Calculated properties

InGaZnO4 with an amorphous structure, O atom (bonded to 3 In and 1 Ga; 3.67 Å from the defect) at interstitial H (charge -1; as H on metal; nearest metals Ga at 1.6 Å, In at 2.5 Å, In at 2.8 Å, In at 3.1 Å and Ga at 3.2 Å) / r²SCAN (remark: not checked against measurements; a learned potential made the glass; usually not the lowest form at this charge; without the cell's charged background, about 0.2 eV higher per unit of positive charge; with the core hole its sign may differ) / initial-state O 1s core-level binding energy shift relative to the O average in the defect-free film: 0.08 eV / defect-induced initial-state shift in the O 1s binding energy of the same atom: 0.02 eV